Q: What does r2SCAN meta-GGA give for Dy4CoCd in F-43m?
A: The elastic constant (C11) is 94.3 GPa, the elastic constant (C12) is 44.6 GPa and the elastic constant (C44) is 28.4 GPa.

Task: estimate the r2SCAN meta-GGA result for Ca2Pt2Si in Fdd2.
Answer: states at the Fermi level 0.35 per eV per atom

Task: estimate the r²SCAN+rVV10 result for Ba2Rh2GeSi in P4mm.
Answer: mean Bader basin volume (Ba) 39.4 Å³, mean Bader basin volume (Rh) 19.7 Å³, mean Bader basin volume (Ge) 25.9 Å³ and mean Bader basin volume (Si) 23.2 Å³

Task: estimate the r2SCAN meta-GGA result for Zr5CuIn4 in P4/mmm.
Answer: shear modulus 50.8 GPa, Young's modulus 131 GPa, Poisson ratio 0.29, density 7.76 g/cm³, hydrostatic bulk modulus 104 GPa and universal anisotropy index 0.49

Task: estimate the r²SCAN+rVV10 result for W3MoTe2Se2S4 in P3m1.
Answer: plasma frequency 0.54 eV, rms Fermi velocity 1.91 ×10⁵ m/s, resistivity times mean free path 354 ×10⁻¹⁶ Ω m², lowest plasma frequency 0.00 eV, highest plasma frequency 0.66 eV and resistivity times mean free path along best axis 236 ×10⁻¹⁶ Ω m²

Q: What does r2SCAN meta-GGA give for Zr4RhGa in I422?
A: The states at the Fermi level is 0.69 per eV per atom.

Task: estimate the r2SCAN meta-GGA result for TiTaMnFe in F-43m.
Answer: electrons per atom (filled shells, Ti 3d) 2.9, band centre from the Fermi level (filled shells, Ti 3d) -2.43 eV, electrons per atom (filled shells, Ta 5d) 4.1, band centre from the Fermi level (filled shells, Ta 5d) -2.94 eV, electrons per atom (filled shells, Mn 3d) 6.0 and band centre from the Fermi level (filled shells, Mn 3d) -1.84 eV

Q: What does r²SCAN+rVV10 give for PaBr2Cl2 in Cmmm?
A: The distance to the next valence band of its spin is 2.49 eV.

Q: What does r2SCAN meta-GGA give for BaNi3Ge2 in C2/m?
A: The energy of formation is -0.38 eV per atom.

Q: What does r2SCAN meta-GGA give for LaRuGe2 in P2_1/m (remark: metallic, and in good metals electrons carry most of the heat)?
A: The bulk over shear modulus is 2.12, the longitudinal sound speed is 4.80 km/s, the transverse sound speed is 2.58 km/s, the mean sound speed is 2.88 km/s, the Debye temperature is 313 K and the minimum lattice thermal conductivity is 0.74 W/(m K).

Task: estimate the r2SCAN meta-GGA result for Sc3RuAl3Si2 in P-62m.
Answer: states at the Fermi level 0.22 per eV per atom

Task: estimate the r²SCAN+rVV10 result for Rb2Y2PaSe6 in C2/m.
Answer: electron density of states mass 2.7 m_e, effective density of conduction states at 300 K 1.1e+20 per cm³, distance to the next conduction band of its spin 0.00 eV, distance to the conduction bottom of the other spin 0.10 eV, hole density of states mass 14 m_e and effective density of valence states at 300 K 1.3e+21 per cm³